First-principles data

r²SCAN run on HfZrTiNi3PdAs4 (Pm) finished: minimum Ni–As interatomic distance = 2.33 Å, minimum Pd–As interatomic distance = 2.49 Å, minimum Ti–As interatomic distance = 2.54 Å, minimum Zr–As interatomic distance = 2.72 Å, minimum Hf–As interatomic distance = 2.76 Å